| Crystal | Case | Functional | Remark | Result |
|---|---|---|---|---|
| 4H-SiC(0001), with one OH on each top Si atom | reaction O-H* + Ti(NMe2)4 → O-Ti(NMe2)3* + HNMe2 (first ligand exchange), 0.98 nm² cell | r2SCAN+rVV10 | on the hexagonally stacked one of this polytype's two terraces | Bader partial charge of the reacting oxygen atom at the transition state -1.53 e; Bader partial charge of the reacting hydrogen atom at the transition state 0.59 e; Bader partial charge of the reacting titanium atom at the transition state 2.05 e; Bader partial charge of the reacting nitrogen atom at the transition state -1.20 e |
| AlN(0001) surface with three quarters of its outermost Al atoms capped by OH and the remainder by H$_{2}$O | etch step *Al + *OH + HCl(g) → *Al-Cl + H2O(g) (HCl turning OH into H2O), lateral cell size: 1.00 nm² | r2SCAN+rVV10 | other bonds change too; the polar slab has an unscreened field; the saddle covers only a later part of the step; the saddle may be that of another motion; the surface is metastable, as it has a lower form; charges from the smooth valence density | Bader effective charge of the reacting O atom at the reaction's saddle point -1.46 e; Bader effective charge of the reacting Cl atom at the reaction's saddle point -0.74 e; Bader effective charge of the reacting H atom at the reaction's saddle point 0.64 e |
| low-cristobalite SiO$_{2}$(101) carrying 4.9 single (Q³) SiOH groups per 100 Å² | reaction O-H* + GeH4 → O-GeH3* + H2 (first ligand exchange), computational cell spanning 1.63 nm^2 | r2SCAN+rVV10 | charges from the smooth valence density | AIM charge of the reacting O atom in the transition structure -1.46 e; AIM charge of the reacting Ge atom in the transition structure 1.49 e |